Calculated properties

Compound	Symmetry	Case	Method	Result	measured
rutile-type IrO2	-	tungsten substituting for iridium (W_Ir), 1 in 8	r²SCAN	unit-cell parameter a 4.544 Å; c-axis length 3.162 Å; average bond length at the dopant site (6 nearest neighbors) 1.944 Å; ΔV_atom/V_atom 1.158 %	-
hcp Mg	-	-	GGA-PBEsol	unit-cell parameter a 3.179 Å; c-axis length 5.135 Å; mass per unit volume 1.796 g cm⁻³; average nearest-neighbor distance 3.156 Å; minimum nearest-neighbour distance 3.156 Å	a = 3.209, c = 5.209 Å (hcp, 300 K), density 1.74 g/cm³ (cast)
Ti2CN	P4/mmm	selenium substituting for carbon (Se_C), 1 in 8	GGA-PBEsol	unit-cell parameter a 3.049 Å; c-axis length 4.312 Å; average bond length at the dopant site (6 nearest neighbors) 2.343 Å; ΔV_atom/V_atom 4.595 %	-
zincblende ZnTe	-	antimony substituting for tellurium (Sb_Te), 1 in 16	GGA-PBE	unit-cell parameter a 6.175 Å; average bond length at the dopant site (4 nearest neighbors) 2.605 Å; ΔV_atom/V_atom -0.222 %	-
Zr2SiGe	Pmn2_1	-	GGA-PBEsol	unit-cell parameter a 3.828 Å; length of lattice vector b 6.987 Å; c-axis length 5.320 Å; mass per unit volume 6.609 g cm⁻³; average nearest-neighbor distance 2.632 Å; minimum nearest-neighbour distance 2.544 Å	-
YMnAl	-	thin (100)-oriented layer, about 10 Å thick (on the ordered crystal's own axes)	GGA-PBEsol	unit-cell parameter a 4.187 Å; length of lattice vector b 6.751 Å; average nearest-neighbor distance 2.586 Å; thickness excluding van der Waals radii 8.580 Å	-
TiNbSi4	F222	zinc substituting for silicon (Zn_Si) (14-fold site), 6.25% Zn	GGA-PBEsol	unit-cell parameter a 4.812 Å; length of lattice vector b 8.244 Å; c-axis length 8.591 Å; average bond length at the dopant site (14 nearest neighbors) 2.828 Å; ΔV_atom/V_atom 0.702 %	-
In3GaPSb3	Pmm2	-	GGA-PBEsol	unit-cell parameter a 4.420 Å; length of lattice vector b 4.428 Å; c-axis length 12.52 Å	-
SnGe2Te3	Cm	antimony substituting for tin (Sb_Sn), 1 in 4	r²SCAN	unit-cell parameter a 7.758 Å; length of lattice vector b 4.267 Å	-
NbGeSb	P4/nmm	arsenic substituting for antimony (As_Sb), 1 in 8	GGA-PBEsol	unit-cell parameter a 3.675 Å; c-axis length 8.165 Å; average bond length at the dopant site (9 nearest neighbors) 2.988 Å; ΔV_atom/V_atom -1.252 %	-
AgCu5Sn2	Pmm2	-	r²SCAN	unit-cell parameter a 4.329 Å; length of lattice vector b 5.790 Å; c-axis length 4.760 Å	-
La2CuAl7	P4mm	Ba substituting for La (next to 16 Al), 10% Ba	r²SCAN	unit-cell parameter a 4.332 Å; c-axis length 10.95 Å; average bond length at the dopant site (16 nearest neighbors) 3.472 Å; ΔV_atom/V_atom 0.925 %	-
HfPtS2Te2	Pm	-	rev-vdW-DF2	unit-cell parameter a 6.188 Å; length of lattice vector b 3.761 Å; c-axis length 6.190 Å	-
1T'-MoTe2	-	selenium substituting for tellurium (Se_Te) (site 3 of 4), 1 in 16	PBE+D3(BJ)	unit-cell parameter a 6.321 Å; length of lattice vector b 3.451 Å; c-axis length 13.30 Å; average bond length at the dopant site (3 nearest neighbors) 2.522 Å; ΔV_atom/V_atom -0.837 %	-
Ti2TaAlC2	P63/mmc	-	GGA-PBEsol	unit-cell parameter a 3.090 Å; c-axis length 18.52 Å	-
Ag2CuSn	Pmn2_1	-	GGA-PBEsol	unit-cell parameter a 4.622 Å; length of lattice vector b 4.988 Å; c-axis length 5.823 Å; mass per unit volume 9.846 g cm⁻³; average nearest-neighbor distance 2.809 Å; minimum nearest-neighbour distance 2.801 Å	-